aluminum vanadate(110) surface (No. 20), terminated by O over AlVO2, from the bulk band edges
functional: DFT-r2SCAN
ionization potential (IP): 8.78 eV

Ca2Hf7O16 (R-3), La on Ca's site, in the growth that favours it most
functional: r2SCAN with HSE06 band edges
energy of defect formation with the Fermi level at the gap centre: -1.49 eV

Cu1 K1 S3 Zr1 (No. 63), substitutional aluminum on the zirconium site (Al(Zr)), at the chemical potential limit most favorable to the defect
functional: r2SCAN with HSE06 band edges
energy of formation for net charge 0 with the electron chemical potential at the VBM: 1.58 eV
energy of formation for net charge -1 with the electron chemical potential at the VBM: 1.59 eV

ErNi4Au (F-43m), (100) surface, ending in half a plane of Au over 2 Ni
functional: DFT-r2SCAN
out-of-plane displacement of outer gold atoms (positive away from the slab centre): -0.22 Å

cadmium germanium phosphide chalcopyrite(110) surface, terminated by P over CdGe, from the bulk band edges
functional: DFT-r2SCAN
ionization potential (IP): 5.34 eV

gallium arsenide, selenium–vacancy defect pair (Se(As)–V(As))
functional: DFT-HSE06
remark: Se_As–v_As(-2) can rearrange into a lower defect; Se_As–v_As can rearrange into a lower defect
spin magnetic moment in the -2 charge state: 0 μB

kesterite AgCuZnSnSe4, substitutional fluorine on the selenium site (F(Se))
functional: DFT-HSE06
(+/-) defect level above the top of the valence band: 0.63 eV
(+/-) defect level below the bottom of the conduction band: 0.16 eV

BiTeI (P21/m), interstitial Te, in equilibrium with the phases into which the crystal would decompose
functional: r2SCAN+rVV10 with HSE06 band edges
remark: further charges may be stable
energy of defect formation with the Fermi level at the gap centre: 1.99 eV

Ba2 Cr1 O4 (No. 62), Ba_Cr + Cr_Ba antisite pair, charge: 0
functional: r2SCAN+U
remark: ends as another defect, in which an exchanged atom lies far from the site that it was given
energy cost of swapping two nearby atoms: 5.25 eV

Cu2 Hf1 S5 Sr2(31-1) surface (No. 12), terminated by Cu over SrS, from the bulk band edges
functional: DFT-r2SCAN
ionization potential (IP): 3.91 eV

Ge2 N2 O1 (No. 36), N_O + O_N antisite pair, charge: 0
functional: DFT-r2SCAN
energy cost of swapping two nearby atoms: 1.79 eV

Cd3 S4 Zn1 (No. 215), substitutional indium on the cadmium site (In(Cd))
functional: DFT-HSE06
(+/0) defect level above the top of the valence band: 2.30 eV
(+/0) defect level below the bottom of the conduction band: 0.03 eV

Sc2Te1.125Se1.875 (Fddd), random alloy
functional: DFT-HSE06
theoretical VBM–CBM gap: 0.98 eV

brannerite cadmium metavanadate, substitutional molybdenum on the vanadium site (Mo(V))
functional: DD-RSH-CAM
remark: further charges may be stable
(+/0) defect level above the top of the valence band: 2.64 eV
(+/0) defect level below the bottom of the conduction band: 2.04 eV

Y3CuSiS7 (P63), Zr on Y's site
functional: r2SCAN with HSE06 band edges
remark: further charges may be stable
zero-phonon line energy E_ZPL for capture of a hole by the defect with charge 0: 1.98 eV
Franck–Condon shift for hole capture at charge 0: 0.32 eV
average phonon energy for hole capture in charge state 0: 31 meV
Huang–Rhys factor (lower bound) for hole capture in the 0 charge state: 10.3
classical hole capture barrier from the configuration coordinate diagram (initial charge 0): 2.17 eV
PL band maximum ħω_max for radiative capture of a VBM hole in charge state 0: 1.66 eV

MgFeAlO4 (P4122), (100) surface, ending in half a plane of Fe over 2 O
functional: r2SCAN+U
surface energy σ: 1.73 J/m²